DFT (PBEsol) gives ZrHfPbBaO6 [No. 47] (+2% uniaxial strain parallel to [010]) a strain energy per atom of 3.904 meV per atom and a uniaxial stress (+ tensile, − compressive) of 4.353 GPa.

MACE-MPA-0 (machine-learned potential) gives TiZrBa2O6 [No. 25] (pressure: 9 GPa) an atomic volume of 13.7 Å3/atom.